DFT results

| compound | symmetry | functional | result |
|---|---|---|---|
| MgBeMnO4 | Pnma | r²SCAN+U | incompressibility 170 GPa |
| Ru2Cu | P-3m1 | PBE | modulus of rigidity 120 GPa; elastic modulus 307 GPa |
| Cd3GaSb3 | Cm | r²SCAN+rVV10 | net magnetization 0.0 μ_B/atom |
| SrBi2 | P21/m | HSE06 | computed band gap 0.0 eV |
| TlAg5Se3 | P4/mbm | r²SCAN+rVV10 | atomic volume 21 Å3/atom |
| Cs4Cr6S7 | Pm | r²SCAN+rVV10 | ΔE_f -1.0 eV per atom |
| BaSrI4 | P21/c | HSEsol | computed band gap 4.7 eV |
| HfAsTe | Immm | r²SCAN+rVV10 | calculated density 9.50 g/cm3; E_hull (compound itself excluded from the hull) 1 meV per atom; cohesive energy 5.01 eV per atom; density of states at the Fermi level 0.11 per eV per atom |